Computed values

Task: estimate the DFT-PBE result for TiGe3O8 [Immm] (remark: doubtful: the cell and its end members may not have kept one structure).
Answer: mixing enthalpy with respect to P42/mnm GeO2 and P42/mnm TiO2 22.38 meV atom⁻¹